Simulation summary

Br1 I2 Nb1 O1 (space group C2, No. 5), neutral O monovacancy (V_O), 30-site supercell by r2SCAN+D3(BJ) (remark: doubtful: differences from other cells or methods may come from unequal k-meshes, smearings or other settings) → max. atomic spin moment ms 0.298 Bohr magnetons
Ba4Nb2O9 (space group P63/m) by DFT-LDA (remark: doubtful: it includes the strain energy of another functional's geometry) → formation enthalpy -3.2 eV per atom
D022 TaAl3, Ir dopant on a Ta site (Ir_Ta), 1 in every 9 substituted by GGA-PBEsol → substitutional energy 0.1 eV
B4 Fe1 Hf1(010) surface (space group Cmmm, No. 65), 9.0 Å thick film by HSE (remark: doubtful: it includes the strain energy of another functional's geometry) → surface energy per unit area 3.1 J m-2
Al1 Ca1 F6 (space group Fm-3m, No. 225), neutral F monovacancy (V_F), 32-site supercell by GGA-PBEsol → density of states within about 0.4 eV of the Fermi energy 0.941 states/eV per atom
Ga1 In7 S2 Se6 (space group P1, No. 1), neutral In monovacancy (V_In) (site 4 of 7), 32-atom supercell, referenced to the pure elements by PET-OMat-S+D3(BJ) (machine-learned potential) → formation energy 2.1 eV
Zr4NbC5 (space group R-3m), neutral C vacancy (site 2 of 3), 30-atom cell by SG4 → density of states within about 0.4 eV of the Fermi energy 0.255 states/eV per atom
As1 Cu2 Ni1 S4 (space group I-42m, No. 121), Co dopant on a Ni site (Co_Ni), 1 in every 4 substituted by MACE-MPA-0 (machine-learned potential) → substitutional energy 0.1 eV
Hf1 N2 Zn1 (space group Fdd2, No. 43) by r2SCANh → onset energy of strong light absorption (abs. coeff. 10/μm) 4.520 eV, optical reflectance for 589 nm light 18.39 %, optical constant n at 589 nm 2.502, k (589 nm) 0.000, optical constant n at 193 nm 2.784, k (193 nm) 1.698
Ba1 Ca2 Mg1(110) surface (space group P4/mmm, No. 123), 8.3 Å thick film by r²SCAN → density of states within about 0.2 eV of the Fermi energy 1.243 states/eV per atom
Bi1 Ga1 Ge2, (110) thin film, thickness ≈ 8 Å, Sn substituted for the outermost Bi by GGA-PBEsol → vacuum work function 4.3 eV
C1 Sc4 Se3 (space group Cmmm, No. 65) by DFT-LDA → density of states within about 0.4 eV of the Fermi energy 0.375 states/eV per atom
Hf3 Sc2 Zn6 Zr1 (space group I4mm, No. 107) by HSE12s → theoretical energy gap 0.0 eV
Ni2 Y3 Zn1 (space group P4/mmm, No. 123) by GGA-PBEsol → atomic volume 20 A^3/atom
Mo4 S1 Se7 (space group R3m, No. 160), 2D sheet, layer count 1 by r2SCAN+rVV10 (remark: doubtful) → VBM depth below vacuum 5.5 eV
BaAg2SiS2Te2 (space group C2), (100) surface, 7.1 Å film by r²SCAN → EA 3.4 eV
Fe2Co3 (space group R-3m), (10-11) surface, 8.5 Å film by GGA-PBEsol (remark: not the ground state) → surface energy per unit area 2.9 J m-2
Sn1 Ta1 Ti1, (001) thin film, thickness ≈ 7 Å, Pb substituted for the outermost Sn by vdW-DF2 → vacuum work function 4.2 eV
Hf3 Se6 Te4 Zr2 (space group P3m1, No. 156), neutral Se monovacancy (V_Se) (site 1 of 6), 45-atom supercell, referenced to the pure elements by r2SCAN+D3(BJ)+SOC (remark: doubtful: it includes the strain energy of another functional's geometry) → formation energy 4.1 eV
fluorite-type VH2, neutral O at an interstitial site (O_i), 24-site supercell by r²SCAN (remark: doubtful) → max. displacement of host atoms 2.109 Å
Ge3 Ni2 Zr1 (space group I4/mmm, No. 139), As dopant on a Ge site (As_Ge) (5-fold site), 1 in every 12 substituted by HSE → density of states within about 0.4 eV of the Fermi energy 0.260 states/eV per atom
Ba1 Mo1 O6 W1 (space group P312, No. 149) by GGA-PBEsol → magnetic moment per atom 0.2 μB/atom
H2 Mn1 O5 P1 (space group C2/c, No. 15), S dopant on an O site (S_O) (next to 1 P), 1 in every 20 substituted by r2SCAN+rVV10 (remark: not the ground state) → net magnetic moment of the simulation cell (spin only) 16 Bohr magnetons, max. atomic spin moment ms 3.514 Bohr magnetons
PdSeO3 (space group C2/m), sheet, 2 layers by optB86b-vdW → EA 4.7 eV